Within HSE, a Ba dopant on an Y site (Ba_Y) in Al6GaYN8 [P-42m] (sublattice concentration 1/4) is found to have a calculated width of the largest electronic gap close to E_F of 2.555 eV, a calculated electronic gap between occupied and empty levels of 0.476 eV, a net spin magnetization integrated over the cell of 1 μ_B and a largest local magnetic moment (spin contribution) of 0.170 μ_B.
Within GGA-PBEsol, a neutral Rh vacancy in RhNiCu2Al4 [Amm2] (32-atom cell) is found to have a mean density of states in a window of roughly ±0.4 eV centred on E_F of 0.295 states/eV per atom.
Within HSE, NiRh4Sr2Sb3 [P-4m2] is found to have a mean density of states in a window of roughly ±0.4 eV centred on E_F of 0.543 states/eV per atom, a spin polarisation near the Fermi level of -6.64 % and a largest local magnetic moment (spin contribution) of 0.992 μ_B.
Within TM, a neutral H interstitial in Zn3STe2 [P63mc] (36-atom cell) (remark: doubtful: the moment doesn't fit the electron count, so bands are partly filled on this k-mesh) is found to have a net spin magnetization integrated over the cell of 0.879 μ_B and a largest local magnetic moment (spin contribution) of 0.175 μ_B.